ωB97X-D3(BJ) gives gaseous Mo(CF3)F5⁻ (doublet, anion of: pentafluoro(trifluoromethyl)molybdenum) a min. Hirshfeld spin pop. per terminal F on central Mo of -0.01 and a maximum Hirshfeld atomic spin population among the single-atom F ligands at the Mo centre of 0.07.